At the HSEsol level, Zn₃Pd₂NiSc₆ (No. 65) shows a theoretical band-gap energy of 0.0 eV. At the HSE level, AgAcOSe (No. 129) (biaxially strained by +0.5% in the (110) plane) shows a theoretical lowest direct bandgap of 1.953 eV. According to GGA-PBEsol, Al₂AuNi (No. 156) has a theoretical band-gap energy of 0.0 eV. According to DFT-LDA, MoSnS₃Te (No. 156) (remark: doubtful: it includes the strain energy of another functional's geometry) has a formation energy of -0.5 eV/atom.